First-principles data

K2NpF8 (I4/mmm) by DFT-r2SCAN => volume 19.3 Å³/atom
Y2Pd4InSn (P-3m1) by DFT-r2SCAN => electrons per atom (filled shells, Y 4d) 1.9, band centre from the Fermi level (filled shells, Y 4d) -2.50 eV, electrons per atom (filled shells, Pd 4d) 9.3, band centre from the Fermi level (filled shells, Pd 4d) -3.23 eV, electrons per atom (filled shells, In 5s) 1.2, band centre from the Fermi level (filled shells, In 5s) -6.02 eV